NaCu4Rh8O16 in P-6m2 by r2SCAN → shear modulus 26 GPa, Young's modulus 70 GPa
AuAgPdZr(012) slab in Pmn2_1, No. 31 by r2SCAN → surface energy 1.36 J/m2
Rh3NaGeO8 in R-3m, No. 166 by r2SCAN → bulk modulus 56 GPa
CuAg2AsO4 in P1, No. 1 by HSE06 → calculated least direct gap 1.67 eV, calculated band gap with spin-orbit coupling 1.05 eV